Calculated properties

We ran PBEsol on Ca$_2$Ag$_2$Al (Immm) and found that its average DOS within approximately ±0.2 eV of the Fermi level is 0.469 states/eV per atom.